[rev-vdW-DF2] α-cristobalite SiO2(101) with 4.9 single silanols per nm², band of the C-C stretch of CH bonded to two C and Hf (the lower in wavenumber of 2 such; one mode per cell) at the reacting site before the step O-Hf(C5H5)(NMe2)(OH)* + H2O → O-Hf(C5H5)(OH)2* + HNMe2 (earlier: HfCp(NMe2)3 binds at O-H and loses NMe2 as HNMe2, then H2O replaces the grafted group's NMe2 with OH, releasing HNMe2), 1.6 nm² cell: average length of the bonds undergoing the stretching vibration = 1.422 Å